the first transition state in the aqueous cleavage of the Si-O bond of Si(OH)3-OGe(OH)3 (a cluster model of SiGe's oxide) by H3PO4 with H3O⁺ (3 further explicit waters, etchant at 1 mol/L, its parts already together, associative path; at this point: Si-O forms) was studied in ωB97M-V/SMD//B3LYP-D4, where its Wiberg index of the scissile Si–O bond to the leaving group equals 0.70, its IAO charge on the central Si atom equals 1.89 e, its IAO charge on the leaving O equals -0.97 e and its Wiberg index of the developing Si···O bond equals 0.25. Within r²SCAN+rVV10, the band of the antisymmetric Si-O stretch of O bonded to two Si (one mode per cell) at the reacting site after the step O-H* + SiMe3(NMe2) → O-SiMe3* + HNMe2 on α-quartz SiO2(0001) with 9.7 geminal silanols per nm² (1.4 nm² cell) (remark: the product may have lower forms) is found to have an average length of the stretching bonds of 1.641 angstrom and a Cartesian IFC between the bonded atoms in the bond direction of 23.2 eV/Å². Within rev-vdW-DF2, the band of the symmetric C-H stretch of CH3 bonded to Si (3 modes per cell) at the reacting site after the step S-H* + SiMe3(NMe2) → S-SiMe3* + HNMe2 on Ge(100)-(2×1), with one SH and one H on each dimer, and every SH on the same side of the row (1.3 nm² cell) (remark: not checked against measurements; the product may have lower forms) is found to have a surface-normal component of the infrared intensity per cell of 5.2 km/mol. Within HISS + one-dimensional multiphonon theory with HSE06 coupling, a vacancy of O next to a vacancy of O in monoclinic HfO2 in P21/c (on the O site with 4 Hf neighbours at a mean 2.20 Å and the O site with 4 Hf neighbours at a mean 2.20 Å, net spin 1 μB at charge -1 and 0 μB at charge -2) (remark: the spin is unsure; other routes probably dominate; such values missed their lab check badly, and real capture can be far faster) is found to have a direct nonradiative multiphonon electron capture cross section at T = 300 K, initial charge state -1 of 1.2e-19 cm². Within TASK, an O vacancy near the interface of orthorhombic HfO2(100) on amorphous SiO2 (0.3 Å into the orthorhombic HfO2 from interface 2, at a site bonded to 2 Hf + 1 Si) (remark: one site in one model; the defect moves or rebonds away from this site; not converged with the cell's size; the same calculation in HSE06 missed its lab check) is found to have an ε(+2/0) − E_VBM (orthorhombic HfO2) of 3.39 eV. a shorted capacitor of polar (Pca21) Hf0.5Zr0.5O2 (111) between Pt(111) electrodes (10 cation planes thick, ordered alloy, fcc Pt strained to fit the film, abrupt single-domain model, polarization counted from cubic fluorite) was studied in TASK on r²SCAN+rVV10 geometries (remark: the same calculation in r2SCAN+rVV10 missed its lab check; an electrode reconstructed; includes any change in the interface's bonding), where its Φ_n(P away from electrode) − Φ_n(P toward electrode) equals 0.05 eV. Within HSE06, the point defect Zn_In in c-In2O3 (site In (C2), q = +3, 2 unpaired spins) (remark: rough, as an atom is too loosely held to be harmonic) is found to have an on-site force constant of Zn along the softest direction of 6.3 eV/Å², an on-site force constant of Zn along the intermediate principal axis of 13.1 eV/Å² and an on-site spring constant k_max of zinc in the direction of greatest stiffness of 18.8 eV/Å². A surface Co atom (bonded to 7 Si, and to Hf of the adsorbate; 0.6 Å below the adsorbate-free surface's top heavy atom; one of 3 alike) beside intact adsorbed HfCp(NMe2)3 on pristine CoSi2(111) terminated by a complete Si–Co–Si triple layer (0.91 nm⁻² coverage) was studied in RPBE ΔSCF on r²SCAN+rVV10 geometries (remark: its lab check passed, but had no case like this; partly dissociated, with a bond stretched by over 18%; its calibration, in a metal, may not carry over), where its E_B(Co 2p3/2) (E_F = 0, calibrated to one experimental line) equals 778.46 eV.